DFT results

compound, space group, system, method, remark, result
Ni2TeSe3, C2/m, -, r2SCAN+D3(BJ), -, density of states within about 0.4 eV of the Fermi level 0.470 states/eV per atom
HfZr5C3N3, Cm, -, DFT (r2SCAN), -, density of states within about 0.4 eV of the Fermi level 0.274 states/eV per atom
mu-Ta7Ni6, -, -, DFT (r2SCAN), -, density of states within about 0.4 eV of the Fermi level 0.889 states/eV per atom; shear modulus (Hill average) 108.4 GPa; Young's modulus (Hill average) 281.2 GPa; elastic constant C11 396.1 GPa; elastic constant C12 147.9 GPa; elastic constant C13 146.1 GPa
In6O3N2, C2/m, -, DFT (r2SCAN), -, density of states within about 0.4 eV of the Fermi level 0.225 states/eV per atom
Cd1 S2 Sn1, No. 47, on the lattice of SnPbS2, DFT-PBEsol, -, density of states within about 0.4 eV of the Fermi level 0.095 states/eV per atom
Mn2FePt9, P-3m1, -, DFT-PBEsol, -, density of states within about 0.4 eV of the Fermi level 0.818 states/eV per atom; spin polarisation near the Fermi level 4.90 %; largest spin moment on one atom 3.778 μB
Ag1 Cd2 Mg1 Te4, No. 40, -, HSEsol, -, density of states within about 0.4 eV of the Fermi level 0.392 states/eV per atom
Ag6 Al1 Ga1 Sr4, No. 42, -, DFT (LDA), -, density of states within about 0.4 eV of the Fermi level 0.553 states/eV per atom
Se1 V3, No. 121, -, AM05, -, density of states within about 0.4 eV of the Fermi level 0.942 states/eV per atom
C2 Hf3 Zr1, No. 166, -, OFR2, -, density of states within about 0.4 eV of the Fermi level 0.549 states/eV per atom
CrHgO2, R-3m, spins up-up-down-down, mBEEF, -, density of states within about 0.4 eV of the Fermi level 0.625 states/eV per atom; largest spin moment on one atom 2.443 μB; energy relative to the parallel start 135.1 meV per Cr atom
Ge1 Pb4 Sn1, No. 164, -, DFT (r2SCAN), -, density of states within about 0.4 eV of the Fermi level 0.257 states/eV per atom
ZrW2MoSe3S5, Pm, -0.5% uniaxial strain along [100], GFN1-xTB (tight binding), doubtful: it relaxed to a cell whose proportions differ from the given one's by over 8%, "density of states within about 0.4 eV of the Fermi level 0.287 states/eV per atom; energy relative to the unstrained cell 0.198 meV/atom; uniaxial stress, positive in tension -0.580 GPa"
Co4 Cu1 Se8, No. 216, "+2.4% uniaxial strain along [001], other dimensions held", DFT-PBEsol, -, "density of states within about 0.4 eV of the Fermi level 0.573 states/eV per atom; energy relative to the unstrained cell 2.922 meV/atom; uniaxial stress, positive in tension 2.198 GPa"
Nb1 S2 Se1 Sn1 Te1, No. 8, -, OFR2, -, density of states within about 0.4 eV of the Fermi level 0.390 states/eV per atom
Co2 Ni5 W5, No. 12, -, DFT-PBEsol, -, density of states within about 0.4 eV of the Fermi level 0.965 states/eV per atom